crystal	space group	case	measured	functional	remark	result
H4MnAs3NS6	R3	+0.75% biaxial strain in the (0001) plane	-	r2SCAN0	-	magnetic moment 0.33 μB/atom
Ba3As2S8	P-3m1, #164	(0001)-plane biaxial strain: +1.5%	-	HSE06	-	calculated band gap 2.39 eV
CsKTl2Se4	I4, #79	-	-	PET-MAD-S 1.6+D3(BJ) (machine-learned potential)	-	volume 31.4 Å³/atom
HfPt2Se6	C2/m, #12	-	-	rev-vdW-DF2	-	electron effective mass 0.57 m_e
LiLu2NbO6	P2_1/c, #14	-	-	r2SCAN	-	calculated band gap 4.01 eV
SO2Cl2	Fdd2	-	-	MGGAC	-	calculated band gap 4.91 eV
Ag5Au2	C2/m, #12	(100)-plane biaxial strain: +1%	-	PBEsol	-	density of states within about 0.2 eV of the Fermi level 0.265 states/eV per atom; energy relative to the unstrained cell 1.193 meV/atom; mean in-plane stress, positive in tension 1.150 GPa
Zn2Sc3AlO8	R-3m, #166	-	-	LDA	doubtful: it includes the strain energy of another functional's geometry	formation energy -3.13 eV/atom
RuCo2CuAl4	I4/mmm	-0.75% biaxial strain in the (001) plane	-	r2SCAN	-	volume 12.1 Å³/atom
Pb4Zn2S3Te3	P3m1	at 3 GPa	-	r2SCAN	-	volume 31.8 Å³/atom
Pt5Cu2Ni	R-3m, #166	-	-	PBEsol	-	volume 13.7 Å³/atom
Co4PtAl5	P4/mmm, #123	(001)-plane biaxial strain: +0.8%	-	PBEsol	-	density of states within about 0.2 eV of the Fermi level 0.411 states/eV per atom; energy relative to the unstrained cell 1.272 meV/atom; mean in-plane stress, positive in tension 2.124 GPa
Sn2Mg3S4Se	R3m	-	-	HSE06	-	calculated band gap 0.73 eV
C8H20AsLiO4	C2/c, #15	at 3 gigapascals	-	rVV10	-	calculated band gap 0.00 eV
Y3MoO6	R-3, #148	(10-10)-plane biaxial strain: +3%	-	r2SCAN	doubtful: a missing or small moment may come from starting with too little spin, or none	volume 13.5 Å³/atom
RbTlAg2Te2	P-3m1, #164	-	-	PBEsol	-	volume 30.7 Å³/atom
CrO	P-62m	-	-	TASK	not the ground state	density of states within about 0.2 eV of the Fermi level 0.626 states/eV per atom; spin polarisation near the Fermi level 86.20 %; largest spin moment on one atom 3.823 μB
MnPt6In	P4/mmm, #123	-	-	PET-OMat-S (machine-learned potential)	-	lowest optical phonon at the zone centre (negative if imaginary) 71.20 cm⁻¹
C9H3F2NO2S	C2/c	-	-	HSE12	-	calculated smallest direct gap 4.139 eV
rock-salt YN	Fm-3m	-	formation enthalpy -299.2 kJ/mol (cubic, 298 K)	HSE06	-	formation energy -1.84 eV/atom
Cd4S2SeTe	I-42m, #121	-	-	HSE06	-	calculated band gap 1.62 eV
Mn5SeTe4	I-4m2	-	-	MACE-MPA-0 (machine-learned potential)	not the ground state	volume 31.7 Å³/atom
NiAu	R-3m, #166	with the lattice vectors of PtAu	-	PBEsol	-	density of states within about 0.2 eV of the Fermi level 1.500 states/eV per atom; mean Fermi velocity 2.614 10⁵ m/s; spin polarisation near the Fermi level -72.68 %; largest spin moment on one atom 0.569 μB
NbSn2SSe5	P3m1, #156	-	-	OFR2	-	calculated band gap 0.00 eV